Computed values

the aqueous cleavage of the Si-O bond of SiH(OSiH3)2-OSiH3 (a cluster model of hydrogen silsesquioxane) by HF with H3O⁺, 3 further explicit waters, etchant at 1 mol/L, its parts already together, associative path by ωB97M-V/C-PCM//B3LYP-D4 (remark: this method missed its lab check; in ωB97M-V/SMD it lies below a neighboring minimum, so is no barrier from that side) -> G(TS2) − G(separated reactants) for the Si–O bond-breaking step at 25 °C 52.4 kJ/mol
the aqueous cleavage of the Si-O bond of SiF3-OPO(OH)2 (a cluster model of phosphosilicate glass) by acid hydrolysis with H3O⁺, 3 further explicit waters, etchant at 1 mol/L, associative path by r²SCAN-D4/SMD//B3LYP-D4 (remark: this method missed its lab check; in ωB97M-V/SMD it lies below a neighboring minimum, so is no barrier from that side; probably too high, as the hydronium must stay beside the bond) -> relative Gibbs energy of TS2 (2 H transfers, 25 °C, separated reactants = 0) -0.2 kJ/mol
H3PO4-aided aqueous reaction of water with the SiCN model cluster Si(OH)3-NHCH3 that breaks the Si–N bond, 3 added explicit waters, c(etchant) = 1 mol/L, along the associative path by ωB97M-V/SMD//B3LYP-D4 (remark: this method missed its lab check; in ωB97M-V/SMD it lies below a neighboring minimum, so is no barrier from that side) -> Gibbs energy ΔG of transition state 2 (transfer of hydrogen) relative to the infinitely separated reactants at 25 °C -16.1 kJ/mol
the aqueous cleavage of the Mo-O bond of MoO2(OH)-OMoO2OH (a cluster model of MoO3) by H2SO4, 3 further explicit waters, etchant at 1 mol/L, its parts already together, a path on which the metal first binds the new group by LC-ωPBE-D3(BJ)/SMD//B3LYP-D4 (remark: this method missed its lab check; no saddle was found, so a constrained structure stands in for it; in ωB97M-V/SMD it lies below a neighboring minimum, so is no barrier from that side; includes the metal's uptake of water; the metal may hold too few waters; forms with a further bridge, which can be much lower, were left out) -> G(TS2) − G(separated reactants) for the Mo–O bond-breaking step at 25 °C 33.3 kJ/mol
aqueous cleavage of the Ge-Ge bond of GeH3-GeH3 (a cluster model of germanium) by HF2⁻, explicit solvation by 3 extra waters, 1 molar etchant, direct channel, not via an adduct by ωB97M-V/SMD//B3LYP-D4 (remark: this method missed its lab check; in ωB97M-V/SMD it lies below a neighboring minimum, so is no barrier from that side) -> Gibbs energy ΔG of transition state 2 (transfer of hydrogen) relative to the infinitely separated reactants at 25 °C 135.9 kJ/mol
aqueous-phase scission of the silicon–oxygen bond in Si(OH)2F-OSiH3 (a molecular model for SiO2) by HF, 3 added explicit waters, c(etchant) = 1 mol/L, along the associative path by ωB97M-V/C-PCM//B3LYP-D4 (remark: this method missed its lab check; in ωB97M-V/SMD it lies below a neighboring minimum, so is no barrier from that side) -> Gibbs energy ΔG of transition state 2 (transfer of hydrogen) relative to the infinitely separated reactants at 25 °C 36.0 kJ/mol
the aqueous cleavage of the Si-N bond of SiF3-N(SiH3)2 (a cluster model of silicon nitride) by water (helped by NH3), 3 further explicit waters, etchant at 1 mol/L, associative path by PBE0-D3(BJ)/SMD//B3LYP-D4 (remark: this method missed its lab check; in ωB97M-V/SMD it lies below a neighboring minimum, so is no barrier from that side) -> relative Gibbs energy of TS2 (2 H transfers, 25 °C, separated reactants = 0) -4.1 kJ/mol
aqueous-phase scission of the silicon–oxygen bond in Si(OH)3-OSi(OSiH3)3 (a molecular model for SiO2) by HF, 3 added explicit waters, c(etchant) = 1 mol/L, along the associative path by ωB97M-V/C-PCM//B3LYP-D4 (remark: this method missed its lab check; in ωB97M-V/SMD it lies below a neighboring minimum, so is no barrier from that side) -> Gibbs energy ΔG of transition state 2 (transfer of hydrogen) relative to the infinitely separated reactants at 25 °C 28.8 kJ/mol
Si–N scission by OH⁻(aq) at Si(OH)2-NH in cyclo-Si(OH)2NH(SiH2NH)3 (Si3N4 cluster model), 3 added explicit waters, c(etchant) = 1 mol/L, along the associative path by r²SCAN-D4/SMD//B3LYP-D4 (remark: this method missed its lab check; in ωB97M-V/SMD it lies below a neighboring minimum, so is no barrier from that side) -> Gibbs energy ΔG of transition state 2 (transfer of hydrogen) relative to the infinitely separated reactants at 25 °C 44.0 kJ/mol, ΔG of TS3 vs. separated reactants (Si-N bond breaking, 2 H transfers, 25 °C) 45.4 kJ/mol
the aqueous cleavage of the Si-O bond of Si(CH3)(OH)2-OH (a cluster model of a low-k organosilicate) by HF with H3O⁺, 3 further explicit waters, etchant at 1 mol/L, its parts already together, associative path by LC-ωPBE-D3(BJ)/SMD//B3LYP-D4 (remark: this method missed its lab check; in ωB97M-V/SMD it lies below a neighboring minimum, so is no barrier from that side) -> G(TS2) − G(separated reactants) for the Si–O bond-breaking step at 25 °C 27.8 kJ/mol
Si–N bond scission by water in the aqueous phase for silicon oxynitride modeled as the Si(OSiH3)(NH2)2-NHSiH3 cluster, neat H₂O, associative path, 3 added explicit H₂O by r²SCAN-D4/SMD//B3LYP-D4 (remark: this method missed its lab check; in ωB97M-V/SMD it lies below a neighboring minimum, so is no barrier from that side) -> Gibbs energy ΔG of transition state 2 (transfer of hydrogen) relative to the infinitely separated reactants at 25 °C 20.5 kJ/mol, Gibbs free energy of TS3 (H transfer) relative to the separated reactants at 25 °C 18.5 kJ/mol
the aqueous cleavage of the Si-Si bond of SiH2(SiH3)-SiH3 (a cluster model of silicon) by OH⁻ with N(CH3)4⁺, 3 further explicit waters, etchant at 1 mol/L, its parts already together, associative path by ωB97M-V/SMD//B3LYP-D4 (remark: this method missed its lab check; no saddle was found, so a constrained structure stands in for it) -> Gibbs free energy of TS2 (Si–Si bond cleavage) relative to the separated reactants at 25 °C 44.5 kJ/mol
the aqueous cleavage of the Si-F bond of Si(OSiH3)3-F (a cluster model of fluorinated SiO2) by water (helped by NH3), 3 further explicit waters, etchant at 1 mol/L, associative path by PBE0-D3(BJ)/SMD//B3LYP-D4 (remark: this method missed its lab check; in ωB97M-V/SMD it lies below a neighboring minimum, so is no barrier from that side) -> Gibbs energy ΔG of transition state 2 (transfer of hydrogen) relative to the infinitely separated reactants at 25 °C 27.3 kJ/mol
Ge–H bond scission by HF2⁻(aq) in the SiGe model cluster Ge(SiH3)F2–H, 3 added explicit waters, c(etchant) = 1 mol/L, along the associative path by ωB97M-V/SMD//B3LYP-D4 (remark: this method missed its lab check; in ωB97M-V/SMD it lies below a neighboring minimum, so is no barrier from that side) -> Gibbs energy at 25 °C of the 2nd TS (Ge–F bond formation, 2 hydrogen transfers) minus that of the separated reactants 53.8 kJ/mol
attack of aqueous F⁻, accompanied by NH4⁺, on SiO2 (modeled by the Si(OSiH3)3-OH cluster) with rupture of the Si–O bond, 3 more waters included explicitly, 1 mol dm⁻³ etchant with its components already associated, proceeds associatively by LC-ωPBE-D3(BJ)/SMD//B3LYP-D4 (remark: this method missed its lab check; in ωB97M-V/SMD it lies below a neighboring minimum, so is no barrier from that side; a structure keeps a stray imaginary mode) -> Gibbs energy ΔG of transition state 2 (transfer of hydrogen) relative to the infinitely separated reactants at 25 °C 47.8 kJ/mol
aqueous-phase scission of the germanium–oxygen bond in GeCl2(OH)-OGeH3 (a molecular model for GeO2) by HCl, 3 more waters included explicitly, 1 mol dm⁻³ etchant with its components already associated, proceeds associatively by r²SCAN-D4/SMD//B3LYP-D4 (remark: this method missed its lab check; in ωB97M-V/SMD it lies below a neighboring minimum, so is no barrier from that side) -> Gibbs energy ΔG of transition state 2 (transfer of hydrogen) relative to the infinitely separated reactants at 25 °C 25.4 kJ/mol
the aqueous cleavage of the Si-Sn bond of SiH3-SnH3 (a cluster model of SiGeSn) by F⁻, 3 further explicit waters, etchant at 1 mol/L, associative path by ωB97M-V/C-PCM//B3LYP-D4 (remark: this method missed its lab check; no saddle was found, so a constrained structure stands in for it) -> G(TS2) − G(separated reactants) for the Si–Sn bond-breaking step at 25 °C 25.9 kJ/mol, Gibbs energy ΔG of transition state 3 (silicon–oxygen bond formation) at 25 °C with respect to the reactants at infinite separation 18.4 kJ/mol
H3O⁺-mediated Al–Sb bond hydrolysis in Al(OH)2(H2O)–SbH2 (AlSb cluster model) in aqueous solution, 3 additional explicit water molecules, 1 M etchant, hydrolysis by r²SCAN-D4/SMD//B3LYP-D4 (remark: this method missed its lab check; in ωB97M-V/SMD it lies below a neighboring minimum, so is no barrier from that side; includes the metal's uptake of water; the metal may hold too few waters) -> Gibbs energy ΔG of transition state 2 (transfer of hydrogen) relative to the infinitely separated reactants at 25 °C -10.9 kJ/mol
aqueous-phase scission of the silicon–oxygen bond in Si(OSiH3)2(OCH3)-OSiH3 (a molecular model for SiO2) by HF, 3 added explicit waters, c(etchant) = 1 mol/L, along the associative path by PBE0-D3(BJ)/SMD//B3LYP-D4 (remark: this method missed its lab check; in ωB97M-V/SMD it lies below a neighboring minimum, so is no barrier from that side) -> Gibbs energy ΔG of transition state 2 (transfer of hydrogen) relative to the infinitely separated reactants at 25 °C 49.5 kJ/mol, Gibbs free energy change from the isolated reactants to transition state 3 (silicon–oxygen bond scission) at 25 °C 52.3 kJ/mol
aqueous Si-N scission of SiF3-NHSiH3 (SiN cluster model) by 2 HF, 3 more waters included explicitly, 1 mol dm⁻³ etchant with its components already associated, proceeds associatively by ωB97M-V/C-PCM//B3LYP-D4 (remark: this method missed its lab check; in ωB97M-V/SMD it lies below a neighboring minimum, so is no barrier from that side) -> Gibbs energy ΔG of transition state 2 (transfer of hydrogen) relative to the infinitely separated reactants at 25 °C 17.5 kJ/mol
aqueous cleavage of the B-O bond of B(OH)2-OSi(OH)3 (a cluster model of borosilicate glass) by water (helped by NH4⁺), 3 added explicit waters, c(etchant) = 1 mol/L, along the associative path by ωB97M-V/SMD//B3LYP-D4 (remark: this method missed its lab check; in ωB97M-V/SMD it lies below a neighboring minimum, so is no barrier from that side) -> Gibbs energy ΔG of transition state 2 (transfer of hydrogen) relative to the infinitely separated reactants at 25 °C 47.5 kJ/mol
the aqueous cleavage of the Si-N bond of Si(NH2)F2-NH2 (a cluster model of silicon nitride) by H3PO4, 3 further explicit waters, etchant at 1 mol/L, associative path by ωB97M-V/C-PCM//B3LYP-D4 (remark: this method missed its lab check; in ωB97M-V/SMD it lies below a neighboring minimum, so is no barrier from that side) -> Gibbs energy ΔG of transition state 2 (transfer of hydrogen) relative to the infinitely separated reactants at 25 °C 32.2 kJ/mol, ΔG(TS5) vs. separated reactants (2 H transfers, 25 °C) -70.7 kJ/mol
aqueous-phase acidic hydrolysis of the silicon–nitrogen bond by H3O⁺ in silicon nitride modeled as the Si(NHSiH3)2(NH2)-NH2 cluster, 3 added explicit waters, c(etchant) = 1 mol/L, along the associative path by ωB97M-V/C-PCM//B3LYP-D4 (remark: this method missed its lab check; in ωB97M-V/SMD it lies below a neighboring minimum, so is no barrier from that side) -> Gibbs energy ΔG of transition state 2 (transfer of hydrogen) relative to the infinitely separated reactants at 25 °C -1.1 kJ/mol
H2SO4-assisted hydrolysis of the Si–N bond in the silicon nitride cluster model Si(NH2)3-N(SiH3)2 in aqueous solution, 3 more waters included explicitly, 1 mol dm⁻³ etchant with its components already associated, proceeds associatively by ωB97M-V/C-PCM//B3LYP-D4 (remark: this method missed its lab check; in ωB97M-V/SMD it lies below a neighboring minimum, so is no barrier from that side) -> Gibbs energy ΔG of transition state 2 (transfer of hydrogen) relative to the infinitely separated reactants at 25 °C -40.7 kJ/mol